Simulation summary

r²SCAN-D4//ωB97X-D3(BJ) run on the gas-phase dissociative electron attachment e⁻ + AlMe2Ph → AlMe2⁻ + Ph (remark: not checked against measurements) finished: thermochemical threshold at 0 K = 2.99 eV
transition-state theory on r²SCAN+rVV10 run on bare Mo(110) surface, reaction nPrCOOH → C4H7O2* + H* (by C-H scission; nPrCOOH = butanoic acid), 1.12 nm² periodic slab, gas held at 10 Pa (remark: this method missed its lab check on sticking probabilities; with estimated vibrations) finished: log10 of the prefactor of the reaction from the adsorbed state in s⁻¹ at 250 °C = 12.9, log10 of the forward rate constant from the adsorbed state (s⁻¹) at 250 °C = 9.1
LAK + Boltzmann transport with a constant mean free path run on HfMoP (P-62m), r2SCAN structure (remark: the same calculation in r2SCAN missed its lab check; the mean Hall coefficient's sign depends on the scattering that is assumed; so anisotropic that a polycrystal's value can lie far from the mean) finished: ordinary Hall coefficient for B ∥ a and ωcτ ≪ 1 at 295 K (RH < 0 for electrons) = 5.28 ×10⁻¹⁰ m³/C, ordinary part of the weak-field Hall coefficient at 295 K for H//c (RH < 0 if electron-like) = -7.55 ×10⁻¹⁰ m³/C, orientationally averaged weak-field ordinary Hall coefficient at 295 K = 1.00 ×10⁻¹⁰ m³/C
DFT (r2SCAN) run on amorphous ternary oxide containing gallium and zinc in a mole ratio of 1 to 1, Ga atom (neighbours O at 1.85, 1.90 and 1.92 Å; H at 1.57 Å; nearest metal Ga at 2.94 Å; 1.57 Å from the defect) at an O vacancy holding one H (charge 0; as H on metal; the missing O was bonded to 1 Ga and 3 Zn; nearest metals Ga at 1.9 Å, Zn at 2.4 Å, Zn at 2.6 Å, Ga at 2.8 Å and Zn at 2.9 Å) (remark: not checked against measurements; a learned potential made the glass; this method's Ga and In couplings were 30 to 70% too small in two measured radicals; the isotropic part lacks core polarization; this form is never the stable one in HSE06) finished: isotropic average Tr(A)/3 of the ⁶⁹Ga hyperfine tensor = 53.9 MHz, principal hyperfine parameter Aii(⁶⁹Ga), smallest by absolute value = 50.1 MHz, intermediate-magnitude principal component of the gallium-69 hyperfine interaction = 50.4 MHz, principal ⁶⁹Ga hyperfine coupling constant of largest magnitude = 61.2 MHz
LAK on r²SCAN geometries run on amorphous In-Ga-Zn oxide (In:Ga:Zn = 4:2:3), O atom (neighbours Zn at 1.90 Å (which has 4 O), In at 2.13 Å (5 O), In at 2.15 Å (6 O); 2.57 Å from the defect) at interstitial H (charge -1; as H on metal; nearest metals Zn at 1.6 Å, In at 2.1 Å, In at 2.9 Å, In at 3.0 Å and In at 3.1 Å) (remark: such values missed their lab check; a learned potential made the glass; usually not the lowest form at this charge) finished: ¹⁷O quadrupolar coupling constant C_Q = 4.29 MHz, asymmetry parameter η of the electric field gradient tensor = 0.70
rev-vdW-DF2 run on the reaction Si(CH3)3* → Si(CH3)2* + CH3* on W(110) finished: Si-C bond length in the transition state (breaking bond) = 2.34 angstrom, ν_imag of the transition state (magnitude, slab frozen) = 231 cm⁻¹, total net Bader charge of the adsorbed species in the TS geometry = -0.40 e, ZPE(TS) − ZPE(reactant state) = -0.04 eV
DFT (r2SCAN) run on monoclinic gallium(III) oxide, substitutional carbon impurity at the oxygen site, Cs-symmetric center with net charge -1 at a 3-coordinated oxygen position finished: mean C–Ga distance (defect C to 3 Ga neighbours) = 1.879 angstrom, total spin magnetic moment = 1 μ_B
ωB97M-V/C-PCM//B3LYP-D4 run on NH4⁺-assisted Zr–O cleavage by aqueous HF2⁻ in the Zr(OH)3-OZr(OH)3 model of ZrO2, extra explicit H2O: 3, etchant: 1 mol/L, preassociated, pathway: metal binds incoming ligand first (remark: this method missed its lab check; includes the metal's uptake of water; the metal may hold too few waters; forms with a further bridge, which can be much lower, were left out) finished: Gibbs energy change ΔG for forming the prereaction complex from the separated reactants at 25 °C = -56.8 kJ/mol, free energy of the Zr–F bond-forming transition state TS1 relative to the isolated reactants at 25 °C = -51.6 kJ/mol, ΔG for forming the first intermediate, with the bond unbroken and a new non-water ligand on the metal, from the separate reactants at 25 °C = -135.5 kJ/mol, Gibbs free energy change from the isolated reactants to the second transition state (involving 2 H transfers) at 25 °C = -89.6 kJ/mol, ΔG(IM2) relative to isolated reactants (bond unbroken, new metal-bound group other than H₂O, T = 25 °C) = -123.5 kJ/mol, Gibbs energy ΔG at 25 °C of the third intermediate referenced to the separated reactants (uncleaved bond, new ligand other than water at the metal centre) = -204.4 kJ/mol